* short-circuited Ir(111)/Hf0.5Zr0.5O2(111)/Ir(111) capacitor with the film in the ferroelectric Pca2_1 phase, 6 cation planes thick, ordered alloy, fcc Ir strained to fit the film, abrupt single-domain model, polarization counted from cubic fluorite, with 1/2 H added for each outermost cation at its top interface, polarized away from the top interface: LDA on r2SCAN+rVV10 geometries (remark: not checked against measurements) n-type Schottky barrier shift at the top interface with respect to the stoichiometric case 0.03 eV
* short-circuited TiN(111)/ZrO2(001)/TiN(111) capacitor with a polar Pca2_1 film and Ti-terminated electrodes, 8 cation planes thick, rock-salt TiN strained to fit the film, abrupt single-domain model, polarization counted from cubic fluorite, with 1/2 O added for each outermost cation at its top interface, polarized away from the top interface: RPBE on r2SCAN+rVV10 geometries (remark: not checked against measurements; a band edge is near the Fermi level in r2SCAN+rVV10, so carriers may spill into the film; electrons in the film probably pin an interface's barrier; a band edge is near the Fermi level in r2SCAN+rVV10, so carriers may spill into the film in the reference capacitor; electrons in the film probably pin an interface's barrier in the reference capacitor) n-type Schottky barrier shift at the top interface with respect to the stoichiometric case -0.24 eV
* short-circuited TaN(111)/Hf0.5Zr0.5O2(001)/TaN(111) capacitor with a polar Pca2_1 film and Ta-terminated electrodes, 8 cation planes thick, ordered alloy, rock-salt TaN strained to fit the film, abrupt single-domain model, polarization counted from cubic fluorite, with 1 O added for each outermost cation at its top interface, polarized away from the top interface: LDA on r2SCAN+rVV10 geometries (remark: not checked against measurements; an electrode reconstructed in the reference capacitor) n-type Schottky barrier shift at the top interface with respect to the stoichiometric case -0.10 eV
* ferroelectric o-phase (Pca21) Hf0.5Zr0.5O2 (111) layer between two grounded Ru (0001) contacts, 6 cation planes thick, ordered alloy, hcp Ru strained to fit the film, abrupt single-domain model, polarization counted from cubic fluorite, with Zn in place of all the outermost cations and 1 O removed for each outermost cation at its top interface, polarized toward the top interface: r2SCAN+rVV10 (remark: not checked against measurements) n-type Schottky barrier shift at the top interface with respect to the stoichiometric case 0.58 eV
* (0001)-oriented wurtzite Al0.67Sc0.33N between shorted (110)-oriented molybdenum electrodes, 8 cation planes thick, ordered alloy with zigzag chains of the rarer cation, bcc Mo strained to fit the film, abrupt single-domain model, with Sc in place of all the outermost cations at its top interface, polarized toward the top interface: PBEsol on r2SCAN+rVV10 geometries (remark: not checked against measurements) n-type Schottky barrier shift at the top interface with respect to the stoichiometric case 0.76 eV
* a shorted capacitor of polar (Pca21) ZrO2 (111) between Ru(0001) electrodes, 6 cation planes thick, hcp Ru strained to fit the film, abrupt single-domain model, polarization counted from cubic fluorite, with 1 O removed for each outermost cation at its top interface, polarized away from the top interface: TASK on r2SCAN+rVV10 geometries (remark: not checked against measurements) n-type Schottky barrier shift at the top interface with respect to the stoichiometric case -0.27 eV